(11-20)-oriented FeMnLiF6 surface (No. 150), terminated by a half-occupied layer of F over Li, from the bulk band edges / DFT-HSE06 / ionisation energy: 7.80 eV
(10-1)-oriented CaSr5Se6 surface (No. 12), terminated by CaSr5Se6 over CaSr5Se6, from the bulk band edges / r²SCAN+rVV10 / ionisation energy: 4.80 eV
(010)-oriented CsPO2S surface (No. 2), terminated by S over Cs, from the bulk band edges / r²SCAN+rVV10 / ionisation energy: 5.64 eV
(0001)-oriented W2InScO8 surface (No. 164), terminated by a half-occupied layer of In over O, from the bulk band edges / r²SCAN+U / ionisation energy: 7.27 eV